Simulation summary

At the HSE06+D3(BJ) level, substitutional P on the S site (next to 3 W) in WMoS$_2$Te$_2$ (space group P2$_1$/m, monoclinic) (1 of 8 replaced) shows a D(E) averaged from about 0.4 eV below to about 0.4 eV above E$_F$ of 0.271 states/eV per atom.